First-principles data

CsAlSeS (space group Cc), (010) surface; r²SCAN; ionization energy: 4.7 eV
palladium selenide (PdSe2) (space group Pnnm), (010) surface; r²SCAN; ionization energy: 5.0 eV
K6MnZrTiO4F8 (space group C2/m), (010) surface; r²SCAN+rVV10; ionization energy: 2.9 eV
Ba3Ti3O6(BO3)2 (space group P31m), (10-10) surface; r²SCAN; ionization energy: 5.7 eV
cesium niobium oxide (CsNb3O8) (space group Cmcm), (010) surface; r²SCAN; ionization energy: 5.0 eV
yttrium scandium iridium sulfide (Y2ScIrS6) (space group P2_1/c), (001) surface; r²SCAN; ionization energy: 4.9 eV
Na4(CN)2(CN2) (space group I-42d), (001) surface; r²SCAN; ionization energy: 5.1 eV
NiMnIn2O6 (space group P21/c), (112) surface; r²SCAN+U; ionization energy: 6.3 eV
strontium nickel oxide (SrNiO3) (space group C2/c), (110) surface, no spin; r²SCAN+U+rVV10; ionization energy: 4.8 eV
Mg6Sn2NH (space group Fm-3m), (111) surface; r²SCAN; ionization energy: 3.7 eV
rubidium palladium phosphide (Rb2PdP2) (space group Cmcm), (010) surface; r²SCAN+rVV10; ionization energy: 1.6 eV
cesium bismuth telluride (Cs3BiTe3) (space group Pnma), (111) surface; r²SCAN+rVV10; ionization energy: 3.9 eV
MnTiSiO5 (space group C2/c), (100) surface; r²SCAN+U; ionization energy: 6.9 eV
zinc gallium tin phosphide (ZnGa2SnP4) (space group I-42m), (102) surface; r²SCAN; ionization energy: 5.4 eV
LiBO2 (space group P2_1), (001) surface; r²SCAN; ionization energy: 6.6 eV
Mg2In2SeS4 (space group P-3m1), (0001) surface; r²SCAN+rVV10; ionization energy: 5.4 eV
CuBe2BS4 (space group Pmn21), (010) surface; r²SCAN+rVV10; ionization energy: 5.9 eV
aluminum niobium oxide (AlNbO3) (space group C2/m), (100) surface; r²SCAN; ionization energy: 6.5 eV
ordered Cd0.8Zn0.2O (space group R3m), (11-20) surface; r²SCAN; ionization energy: 5.8 eV
LaCuTeSe (space group P21/c), (11-1) surface; r²SCAN+rVV10; ionization energy: 4.8 eV
copper tantalum oxide (Cu3Ta7O19) (space group C2), (100) surface; r²SCAN+U; ionization energy: 6.3 eV
pyrite-type CdO2, (100) surface; GGA-PBEsol; ionization energy: 4.7 eV
sulvanite Cu3VS4, (100) surface; r²SCAN+rVV10; ionization energy: 4.6 eV
chalcopyrite ZnSiP2 (space group I-42d), (110) surface; r²SCAN; ionization energy: 5.8 eV
TiGeO4 (space group Cmmm), (010) surface; r²SCAN; ionization energy: 7.8 eV
lutetium nickel oxide (Lu2Ni2O7) (space group Fd-3m), (110) surface, no spin; r²SCAN+U; ionization energy: 4.7 eV
AlHTe (space group Pbca), (001) surface; r²SCAN+rVV10; ionization energy: 6.2 eV
Cs4Fe3AuAl3H18 (space group P-1), (140) surface, no spin; r²SCAN+rVV10; ionization energy: 4.1 eV
LiAl2VN4 (space group Pmn21), (110) surface; r²SCAN; ionization energy: 5.5 eV
sodium zinc tin antimonide (NaZnSnSb) (space group P2_12_12_1), (110) surface; r²SCAN; ionization energy: 3.9 eV
Sm3O4F (space group R-3m), (0001) surface; r²SCAN (remark: 4f levels left out); ionization energy: 6.3 eV
platinum gallium oxide (Pt2Ga2O7) (space group C2/m), (100) surface; r²SCAN; ionization energy: 7.2 eV